{"compound": "RhSi", "space_group": "P213", "system": "interstitial Si", "method": "r²SCAN", "remark": "not checked against measurements; its lowest form is Si on Rh's site plus Rh interstitial", "defect formation energy (effective), E_f^eff, for the on-stoichiometry crystal at 300 °C [eV]": 4.91, "binding energy of the complex (isolated defects minus complex) for Si on Rh's site and Rh interstitial [eV]": 2.99}
{"compound": "Si vacancy on Ni/Si-terminated δ-Ni2Si(101)", "system": "ideal bulk truncation, energetically most favorable termination", "method": "RPBE", "remark": "not checked against measurements", "E_form^eff (T = 300 °C, vs. bulk crystal at exact stoichiometry) [eV]": 0.71}
{"compound": "calcium disilicide", "space_group": "R-3m", "system": "paired Ca and Si vacancies", "method": "r²SCAN", "remark": "this method missed its lab check on diffusion in compounds; uses lower magnetic states in which it wasn't relaxed", "defect formation energy (effective), E_f^eff, for the on-stoichiometry crystal at 300 °C [eV]": 2.17}
{"compound": "LuAl₃", "space_group": "Pm-3m", "system": "paired Al and Lu vacancies", "method": "r²SCAN", "remark": "this method missed its lab check on diffusion in compounds", "defect formation energy (effective), E_f^eff, for the on-stoichiometry crystal at 300 °C [eV]": 2.64}
{"compound": "AlHf", "space_group": "Cmcm", "system": "Alᵢ defect", "method": "r²SCAN", "remark": "not checked against measurements", "defect formation energy (effective), E_f^eff, for the on-stoichiometry crystal at 300 °C [eV]": 3.28}
{"compound": "NiSi2", "space_group": "Fm-3m", "system": "Ni vacancy", "method": "RPBE", "remark": "the same calculation in r2SCAN missed its lab check on diffusion in compounds; which defect holds an off-stoichiometry is unsure", "defect formation energy (effective), E_f^eff, for the on-stoichiometry crystal at 300 °C [eV]": 0.76}
{"compound": "Al adatom on Al-terminated fluorite PtAl2(111)", "system": "ideal bulk truncation, energetically most favorable termination", "method": "r²SCAN", "remark": "not checked against measurements", "E_form^eff (T = 300 °C, vs. bulk crystal at exact stoichiometry) [eV]": 0.31}
{"compound": "adsorbed Pd atom on Si-terminated PdSi(011) (MnP type)", "system": "ideal bulk truncation, energetically most favorable termination", "method": "RPBE", "remark": "not checked against measurements; this ideal face wouldn't be stable in equilibrium", "E_form^eff (T = 300 °C, vs. bulk crystal at exact stoichiometry) [eV]": 0.95}
{"compound": "IrSi", "space_group": "Pnma", "system": "Ir vacancy", "method": "RPBE", "remark": "the same calculation in r2SCAN missed its lab check on diffusion in compounds; the perfect crystal would probably distort at 0 K; the crystal distorts easily, so it may depend on the cell; may not be converged with the cell's size", "defect formation energy (effective), E_f^eff, for the on-stoichiometry crystal at 300 °C [eV]": 1.75}
{"compound": "the Ru vacancy on Ru/Si-terminated CsCl-type RuSi(110)", "system": "ideal cut", "method": "r²SCAN", "remark": "not checked against measurements", "E_form^eff (T = 300 °C, vs. bulk crystal at exact stoichiometry) [eV]": 0.19}
{"compound": "the Si adatom on Si-terminated ThSi2-type LaSi2(112)", "system": "ideal cut, lowest-energy termination", "method": "r²SCAN", "remark": "not checked against measurements; this ideal face wouldn't be stable in equilibrium", "E_form^eff (T = 300 °C, vs. bulk crystal at exact stoichiometry) [eV]": 0.13}
{"compound": "the Al vacancy on Al-terminated D022 Al3Ti(103)", "system": "ideal cut, lowest-energy termination", "method": "GGA-PBEsol", "remark": "not checked against measurements; this ideal face wouldn't be stable in equilibrium", "E_form^eff (T = 300 °C, vs. bulk crystal at exact stoichiometry) [eV]": 0.12}
{"compound": "the Ta vacancy on Si/Ta-terminated CuAl2-type Ta2Si(101)", "system": "ideal cut, lowest-energy termination", "method": "GGA-PBEsol", "remark": "not checked against measurements; this ideal face wouldn't be stable in equilibrium", "E_form^eff (T = 300 °C, vs. bulk crystal at exact stoichiometry) [eV]": 0.21}
{"compound": "the Mo adatom on Mo/Si-terminated A15 Mo3Si(100)", "system": "ideal cut, lowest-energy termination", "method": "GGA-PBEsol", "remark": "not checked against measurements", "E_form^eff (T = 300 °C, vs. bulk crystal at exact stoichiometry) [eV]": 1.37}
{"compound": "ScAl₂", "space_group": "Fd-3m", "system": "Alᵢ defect", "method": "GGA-PBEsol", "remark": "not checked against measurements", "defect formation energy (effective), E_f^eff, for the on-stoichiometry crystal at 300 °C [eV]": 3.63}
{"compound": "Al adatom on Al-terminated θ-CuAl2(211)", "system": "ideal bulk truncation, energetically most favorable termination", "method": "r²SCAN", "remark": "not checked against measurements; this ideal face wouldn't be stable in equilibrium", "E_form^eff (T = 300 °C, vs. bulk crystal at exact stoichiometry) [eV]": 0.14}